When H at an interstitial site in amorphous Al-Sn-Zn oxide (Al:Sn:Zn = 1:2:4 at. ratio) is calculated with HISS (remark: a learned potential made the glass; not checked against measurements; in r2SCAN it would probably ionise first at some sites), the site-to-site standard deviation of the lowest H hopping barrier, metal-to-metal hops, q = -1 is 0.52 eV.